Calculations on the V_Te (q = 0) defect (next to 1 Sb and 2 Sc) in a sheet of Bi₂ScSbSe₂Te₄ (20 atoms per supercell) with PBE yield a thickness d from the bottommost to the topmost atom of 7.232 Å, an average outward movement of the atoms coordinating the defect site of -0.045 Å and a largest displacement of a host atom of 0.412 Å.

Calculations on the V_In (q = 0) defect (site 2 of 2) in a sheet of BiIn₂SbTe₆ (20 atoms per supercell) with PBE yield a thickness d from the bottommost to the topmost atom of 7.485 Å, an average outward movement of the atoms coordinating the defect site of -0.456 Å and a largest displacement of a host atom of 2.587 Å.